Within r²SCAN, CrFe₄Pt (space group F4̄3m) is found to have an ωp of 3.85 eV, a √⟨v_F²⟩ of 3.88 ×10⁵ m/s, a bulk resistivity × electron mean free path of 15.0 ×10⁻¹⁶ Ω m² and a transport spin polarisation of 26 %.
Within r²SCAN, BaPt₆Al₁₂ (space group R3̄m) is found to have an ωp of 1.93 eV, a √⟨v_F²⟩ of 3.82 ×10⁵ m/s, a bulk resistivity × electron mean free path of 56.1 ×10⁻¹⁶ Ω m², a lowest plasma frequency ωp of 1.57 eV, a largest intraband plasma frequency of 2.49 eV and a resistivity–mean free path product along the best axis of 35.3 ×10⁻¹⁶ Ω m².
Within r²SCAN, ordered CaMg₀.₅Zn₁.₅Sn₂ (space group P4̄m2) is found to have an ωp of 4.51 eV, a √⟨v_F²⟩ of 9.88 ×10⁵ m/s, a bulk resistivity × electron mean free path of 27.4 ×10⁻¹⁶ Ω m², a lowest plasma frequency ωp of 1.37 eV, a largest intraband plasma frequency of 5.44 eV and a resistivity–mean free path product along the best axis of 19.5 ×10⁻¹⁶ Ω m².
Ba₂NbOS₃ (space group Immm) was studied in r²SCAN, where its ωp equals 1.64 eV, its √⟨v_F²⟩ equals 3.49 ×10⁵ m/s, its bulk resistivity × electron mean free path equals 71.8 ×10⁻¹⁶ Ω m², its lowest plasma frequency ωp equals 0.21 eV, its largest intraband plasma frequency equals 2.14 eV and its resistivity–mean free path product along the best axis equals 37.5 ×10⁻¹⁶ Ω m².
BiInSbO₆ (space group P4₂nm) was studied in r²SCAN, where its ωp equals 2.09 eV, its √⟨v_F²⟩ equals 3.03 ×10⁵ m/s, its bulk resistivity × electron mean free path equals 36.3 ×10⁻¹⁶ Ω m², its lowest plasma frequency ωp equals 1.09 eV, its largest intraband plasma frequency equals 2.44 eV and its resistivity–mean free path product along the best axis equals 26.5 ×10⁻¹⁶ Ω m².
Mn2Fe2NiIrGa2 (space group P-4m2) was studied in r²SCAN, where its ωp equals 2.63 eV, its √⟨v_F²⟩ equals 2.28 ×10⁵ m/s, its bulk resistivity × electron mean free path equals 19.0 ×10⁻¹⁶ Ω m², its lowest plasma frequency ωp equals 1.09 eV, its largest intraband plasma frequency equals 3.13 eV and its resistivity–mean free path product along the best axis equals 13.9 ×10⁻¹⁶ Ω m².
Ba₃Cu₂ (space group P4/mbm) was studied in r²SCAN, where its ωp equals 2.14 eV, its √⟨v_F²⟩ equals 3.42 ×10⁵ m/s, its bulk resistivity × electron mean free path equals 38.2 ×10⁻¹⁶ Ω m², its lowest plasma frequency ωp equals 2.00 eV, its largest intraband plasma frequency equals 2.40 eV and its resistivity–mean free path product along the best axis equals 30.6 ×10⁻¹⁶ Ω m².
Ag3RhBr2F6 (space group C2/m) was studied in r²SCAN, where its ωp equals 1.35 eV, its √⟨v_F²⟩ equals 1.94 ×10⁵ m/s, its bulk resistivity × electron mean free path equals 57.1 ×10⁻¹⁶ Ω m², its lowest plasma frequency ωp equals 0.95 eV, its largest intraband plasma frequency equals 1.71 eV and its resistivity–mean free path product along the best axis equals 39.2 ×10⁻¹⁶ Ω m².
niobium digermanide (space group Fddd) was studied in r²SCAN, where its ωp equals 3.66 eV, its √⟨v_F²⟩ equals 4.98 ×10⁵ m/s, its bulk resistivity × electron mean free path equals 20.4 ×10⁻¹⁶ Ω m², its lowest plasma frequency ωp equals 2.71 eV, its largest intraband plasma frequency equals 4.81 eV and its resistivity–mean free path product along the best axis equals 13.7 ×10⁻¹⁶ Ω m².
Within r²SCAN, LaPdGeSi₂ (space group I4mm) is found to have an ωp of 4.70 eV, a √⟨v_F²⟩ of 8.61 ×10⁵ m/s, a bulk resistivity × electron mean free path of 19.9 ×10⁻¹⁶ Ω m², a lowest plasma frequency ωp of 2.58 eV, a largest intraband plasma frequency of 5.46 eV and a resistivity–mean free path product along the best axis of 15.2 ×10⁻¹⁶ Ω m².
V₅P₂N (space group Pbam) was studied in r²SCAN, where its ωp equals 1.88 eV, its √⟨v_F²⟩ equals 1.78 ×10⁵ m/s, its bulk resistivity × electron mean free path equals 26.5 ×10⁻¹⁶ Ω m², its lowest plasma frequency ωp equals 1.54 eV, its largest intraband plasma frequency equals 2.13 eV and its resistivity–mean free path product along the best axis equals 20.7 ×10⁻¹⁶ Ω m².
Within r²SCAN, Zr₄InC₃ (space group P6₃/mmc) is found to have an ωp of 3.06 eV, a √⟨v_F²⟩ of 5.18 ×10⁵ m/s, a bulk resistivity × electron mean free path of 27.8 ×10⁻¹⁶ Ω m², a lowest plasma frequency ωp of 1.51 eV, a largest intraband plasma frequency of 3.59 eV and a resistivity–mean free path product along the best axis of 20.6 ×10⁻¹⁶ Ω m².
Within r²SCAN, Ce₂ONSe (space group P3m1) is found to have an ωp of 0.51 eV, a √⟨v_F²⟩ of 0.44 ×10⁵ m/s, a bulk resistivity × electron mean free path of 88.9 ×10⁻¹⁶ Ω m², a lowest plasma frequency ωp of 0.22 eV, a largest intraband plasma frequency of 0.60 eV and a resistivity–mean free path product along the best axis of 63.9 ×10⁻¹⁶ Ω m².
Ba₆Pd₂Ga (space group Fmmm) was studied in r2SCAN+rVV10, where its ωp equals 2.10 eV, its √⟨v_F²⟩ equals 3.33 ×10⁵ m/s, its bulk resistivity × electron mean free path equals 38.8 ×10⁻¹⁶ Ω m², its lowest plasma frequency ωp equals 1.73 eV, its largest intraband plasma frequency equals 2.57 eV and its resistivity–mean free path product along the best axis equals 26.1 ×10⁻¹⁶ Ω m².
Within r²SCAN, iron distannide (space group C2/m) is found to have an ωp of 5.17 eV, a √⟨v_F²⟩ of 6.46 ×10⁵ m/s, a bulk resistivity × electron mean free path of 13.6 ×10⁻¹⁶ Ω m², a lowest plasma frequency ωp of 4.38 eV, a largest intraband plasma frequency of 5.59 eV and a resistivity–mean free path product along the best axis of 10.4 ×10⁻¹⁶ Ω m².
MgPtAl₃ (space group Pnma) was studied in r²SCAN, where its ωp equals 4.27 eV, its √⟨v_F²⟩ equals 7.04 ×10⁵ m/s, its bulk resistivity × electron mean free path equals 20.6 ×10⁻¹⁶ Ω m², its lowest plasma frequency ωp equals 3.26 eV, its largest intraband plasma frequency equals 5.58 eV and its resistivity–mean free path product along the best axis equals 12.6 ×10⁻¹⁶ Ω m².